Simulation summary

At the HSE06 level, TiSiC2 (P3m1) (P3m1 order with 38% unlike pairs) (remark: doubtful: it includes the strain energy of another functional's geometry) shows an E_rel (reference: P3m1 ordering, 25% unlike pairs) of 19.89 meV per atom.